{"compound": "Al2O3 on Si(001)", "system": "added P atom (bonded to 3 Si at 2.27 to 2.31 Å; 0.7 Å into the Si from the interface) at a Si dangling bond (backed by three Si) with P in place of the Si (charge 0; 0.7 Å into the Si from the interface) in a stack", "method": "PBEsol ΔSCF on HSE06 geometries", "remark": "atoms' shifts narrowly missed their lab check; one small model of the interface", "P 2p3/2 peak position in binding energy (zero at the Si VBM, one-point experimental calibration) [eV]": 128.85}
{"compound": "hydroxylated monoclinic HfO2 (-111) with terminal and bridging OH densities of 2.3 and 2.3 nm⁻², after substitution of Cl for OH at 3.1 nm⁻²", "system": "one impact of a neutral 50 eV Ar atom, incidence along the normal, b = 1.87 Å to O at the top and b = 0.10 Å to Hf at depth 1.0 Å below the top, aimed 0.1 Å from the highest Hf atom, slab at 0 K", "method": "r2SCAN molecular dynamics", "remark": "not checked against measurements; the pseudopotentials make the closest collision's repulsion too high; one trajectory, not a mean", "off-normal exit angle of the reflected Ar projectile [degrees]": 19, "scattering angle θ of reflected argon (from the direction of incidence) [degrees]": 161}
{"compound": "hydroxylated α-cristobalite SiO2(101) (single silanols, 4.9 OH/nm²)", "system": "those unreacted O-H bonds that were held in place (4 per cell) around the step O-HfBr3* + H → O-HfBr2* + HBr (earlier: HfBr4 binds at O-H and loses Br as HBr), in-plane cell area of 1.6 nm²", "method": "finite-field PBEsol", "remark": "not checked against measurements; each bond is taken as a local mode", "ΣI_IR of their stretches (before the step, E ∥ surface normal) [km/mol]": 31}
{"compound": "CoSi2", "space_group": "#225", "system": "Bi diffusion via vacancies, Si-site species + V_Si pair, chemical-potential range cut off by elemental precipitation or spontaneous vacancies, stability against other compounds not imposed", "method": "r²SCAN", "remark": "this method missed its lab check; diffusion in real samples may be far faster", "Co-rich activation energy for diffusion via equilibrium vacancies [eV]": 2.28, "Si-rich activation energy for diffusion via equilibrium vacancies [eV]": 2.90}
{"compound": "AlMe2(OiPr) adsorbed on bare TiN(111), ending in Ti", "system": "molecular adsorption, coverage 1.08 nm⁻²", "method": "rev-vdW-DF2", "remark": "the same calculation in r2SCAN+rVV10 missed its lab check; the program warned about an electronic state; may include a change of the slab's magnetic state; counts from the monomer, though the vapour can be largely dimers; at best metastable, as a reacted form is lower in r2SCAN+rVV10", "Ead (negative values indicate attraction to the surface) [eV]": -2.90}
{"compound": "gas-phase dissociative electron attachment e⁻ + MgCp(vinyl) → Mg(vinyl)⁻ + Cp", "method": "CCSD(T)//ωB97X-D3(BJ)", "remark": "not checked against measurements", "thermochemical threshold Eth(0 K) [eV]": 2.69}
{"compound": "aqueous cleavage of the Sn-O bond of Sn(OH)3-OIn(OH)2(H2O) (a cluster model of an oxide of In, Ga, Zn or Sn, such as IGZO or ITO) by oxalic acid", "system": "with 3 extra explicit water molecules and 1 M etchant, route where the new group first attaches to the metal", "method": "ωB97M-V/C-PCM//B3LYP-D4", "remark": "this method missed its lab check; the change with temperature is unreliable; the metal has fewer neighbors than in many solids, so may react far more easily than its film; the metal may hold too few waters; ωB97M-V's barriers on metals are below measured ones; forms with a further bridge, which can be much lower, were left out", "log10(k_Eyring/s⁻¹) per bond at 80 °C with 1 mol/L etchant": 4.1}
{"compound": "amorphous In-Ga-Zn-O (In:Ga:Zn = 1:4:1)", "system": "Ga atom (bonded to 5 O; to 4 O without the defect; 3.96 Å from the defect) at interstitial H (charge -1; as H on metal; nearest metals Ga at 1.6 Å, Zn at 2.4 Å, Ga at 2.8 Å, Zn at 2.9 Å and Ga at 3.0 Å)", "method": "r²SCAN", "remark": "such values missed their lab check; a learned potential made the glass; usually not the lowest form at this charge", "⁷¹Ga C_Q [MHz]": -12.0, "ηQ": 0.41}